r²SCAN run on O6S2Sr, Cl-for-S substitution in a sheet, 7.14% Cl doping finished: ionization potential = 6.32 eV
PET-OMat-S+D3(BJ) (machine-learned potential) run on orthorhombic BiO4Sc (space group Cmmm, No. 65), Y-for-Sc substitution, on 1 of 4 sublattice sites finished: substitution energy = -0.10 eV
r2SCAN+rVV10 run on monoclinic Ge5Si7Sn4 (space group Cm, No. 8), C-for-Si substitution (site 1 of 7), on 1 of 14 sublattice sites finished: density of states within about 0.4 eV of the Fermi level = 0.076 states/eV per atom
PBEsol+DMFT run on Pd9Au2Ag (space group P4/mmm), Ni substituting for Au, 1 in 4 finished: largest lasting moment of a d shell in the paramagnet = 0.871 μB, largest instantaneous moment of a d shell = 1.017 μB
PBEsol run on monoclinic Cd3MgS3Se (space group Cm, No. 8), (010) surface, 8.3 Å thin film finished: surface energy = 0.44 J/m2
r²SCAN run on γ-BeCu finished: density of states within about 0.2 eV of the Fermi level = 0.233 states/eV per atom, mean Fermi velocity = 11.75 10⁵ m/s
HSE06 run on tetragonal Cl5Cs4Tl (space group I4, No. 79) finished: volume = 42.0 Å³/atom
HSE06 run on rhombohedral AsBa2GePd6 (space group R-3m, No. 166), neutral B in an interstitial position, 30-site supercell, all Δμ = 0 relative to the elemental phases (remark: doubtful: it includes the strain energy of another functional's geometry) finished: formation energy = 1.74 eV
PBEsol run on trigonal GaSb2Y6 (space group P31m, No. 157) finished: density of states within about 0.4 eV of the Fermi level = 1.381 states/eV per atom
PBEsol run on Co7Pt (space group Fm-3m), Ni substituting for Co (next to 12 Co), 1 in 28 finished: density of states within about 0.4 eV of the Fermi level = 1.141 states/eV per atom, spin polarisation near the Fermi level = -61.78 %, net spin moment of the cell = 47.32 μB, largest spin moment on one atom = 1.799 μB
r2SCAN+D3(BJ) run on monoclinic NbO4Y, Pd-for-Nb substitution, on 1 of 8 sublattice sites (remark: doubtful) finished: calculated widest gap near the Fermi level = 1.401 eV [experiment: undoped NbO4Y (C2/c): optical gap = 4.4 eV (luminescence excitation spectrum)]
HSE06 run on trigonal Co2Ni7 (space group P-31m, No. 162) finished: calculated band gap = 0.00 eV
M06-SX run on tetragonal Ba2Br2FH (space group P-4m2, No. 115), I-for-Br substitution, on 1 of 8 sublattice sites finished: calculated widest gap near the Fermi level = 5.044 eV, calculated gap between filled and empty levels = 5.044 eV
HISS run on hexagonal PbTe (space group P6_3/mmc, No. 194), (11-20) surface, 11.2 Å thin film finished: electron affinity = 4.34 eV [experiment: PbTe (cubic, Fm-3m): electron affinity = 4.6 eV (298 K)]
PBEsol run on orthorhombic GaMnRh6 (space group Pmmm, No. 47), Si-for-Ga substitution, on 1 of 4 sublattice sites finished: substitution energy = -0.43 eV
MACE-MPA-0 (machine-learned potential) run on triclinic Al2As2GaSb (space group P1, No. 1), neutral Al-site vacancy (site 3 of 4), 48-site supercell, all Δμ = 0 relative to the elemental phases finished: formation energy = 2.02 eV
r²SCAN run on Mg2Ag3Cd3 (space group P-6m2), Au substituting for Cd, 1 in 9 (remark: doubtful) finished: density of states within about 0.4 eV of the Fermi level = 0.268 states/eV per atom
LDA run on tetragonal Co2InU2 (space group P4/mbm, No. 127), (100) surface, 11.0 Å thin film (remark: doubtful: it includes the strain energy of another functional's geometry) finished: surface energy = 2.01 J/m2
DD-RSH-CAM run on Cs2GeF2Br3Cl (space group Fmm2) finished: calculated band gap = 5.78 eV
HSE06 run on monoclinic GeSi2 (space group P2/m, No. 10), Sn-for-Si substitution (next to 2 Ge and 2 Si), on 1 of 16 sublattice sites finished: calculated widest gap near the Fermi level = 0.976 eV, calculated gap between filled and empty levels = 0.976 eV
PBEsol run on triclinic Mo5Nb5Si6 (space group P1, No. 1), neutral Si-site vacancy (site 4 of 5), 32-site supercell, all Δμ = 0 relative to the elemental phases finished: formation energy = 3.94 eV
N12 run on orthorhombic CaCu4La2Si4 (space group Immm, No. 71), neutral Cu antisite on the Si site (3-fold site), 33-atom supercell finished: density of states within about 0.4 eV of the Fermi level = 0.482 states/eV per atom
LDA run on monoclinic MgO6Y2Zr (space group P2_1/c, No. 14), neutral O-site vacancy (site 2 of 3), 40-site supercell, all Δμ = 0 relative to the elemental phases (remark: doubtful: it includes the strain energy of another functional's geometry) finished: formation energy = 6.98 eV
PET-OMat-S (machine-learned potential) run on tetragonal In6Ir4Sr (space group I-42m, No. 121) finished: bulk modulus = 96 GPa
HSEsol run on Ti2TaZn6 (space group P6/mmm), (10-10) surface, 18.9 Å film finished: calculated band gap = 0.00 eV
LDA+SOC run on trigonal ILaPt (space group P-3m1, No. 164), freestanding sheet, layer number N = 1 finished: ionization potential = 5.30 eV
optPBE-vdW run on PtPd4Cu4 (space group I4/mmm) finished: density of states within about 0.2 eV of the Fermi level = 0.763 states/eV per atom
rev-vdW-DF2 run on C49 TiSi2 (space group Cmcm), (110) surface, 17.0 Å film (remark: doubtful: it includes the strain energy of another functional's geometry) finished: surface energy = 2.11 J/m2
PBEsol run on monoclinic AuCaScTe3 (space group P2_1/m, No. 11), Mn-for-Sc substitution, on 1 of 4 sublattice sites (remark: doubtful: the moment doesn't fit the electron count, so bands are partly filled on this k-mesh) finished: net spin moment of the cell = 4.356 μB, largest spin moment on one atom = 4.033 μB
r²SCAN run on Cd7ZnS8 (space group Imm2), neutral Cd vacancy (site 4 of 4), 32-atom cell finished: mean outward shift of the defect site's first shell of neighbours = 0.107 Å, largest shift of a host atom = 0.120 Å
PBEsol run on orthorhombic O8Ti3W (space group Immm, No. 71) (remark: doubtful) finished: formation energy = -2.81 eV/atom
PBEsol run on InAl5As6 (space group C2), (100) surface, 12.2 Å film finished: electron affinity = 4.35 eV